Crystal  Space group  Theory  Result
SbS24Cl3  R3m  r²SCAN+rVV10  electric field gradient (EFG) V_zz at antimony nuclei -26.0 ×10²¹ V/m²; antimony electric field gradient (EFG) asymmetry parameter 0.00; magnitude of C_Q(Sb) 342 MHz; highest Sb NQR frequency 103 MHz; electric field gradient (EFG) V_zz at chlorine nuclei 19.7 ×10²¹ V/m²; chlorine electric field gradient (EFG) asymmetry parameter 0.02
Ni₃As  I-4, #82  DFT-r2SCAN  electric field gradient (EFG) V_zz at arsenic nuclei -2.44 ×10²¹ V/m²; arsenic electric field gradient (EFG) asymmetry parameter 0.57; magnitude of C_Q(As) 18.4 MHz; highest As NQR frequency 9.68 MHz
AgIrF₅  C2/c, #15  DFT-r2SCAN  electric field gradient (EFG) V_zz at silver nuclei -4.51 ×10²¹ V/m²; silver electric field gradient (EFG) asymmetry parameter 0.40
Sr₃Pt₇Si₂  R-3m, #166  DFT-r2SCAN  electric field gradient (EFG) V_zz at silicon nuclei -2.44 ×10²¹ V/m²; silicon electric field gradient (EFG) asymmetry parameter 0.00